Simulation summary

tetragonal Hf3Os2AgBi (I4/mmm, no. 139); DFT (r2SCAN); mass density 14.45 g/cm^3; formation energy with respect to competing phases 56 meV/atom; atomization energy per atom 6.26 eV atom⁻¹; DOS(EF) 0.41 per eV per atom
orthorhombic CsSbSe3 (Immm, no. 71); r²SCAN+rVV10; mass density 4.66 g/cm^3; formation energy with respect to competing phases 92 meV/atom; atomization energy per atom 2.94 eV atom⁻¹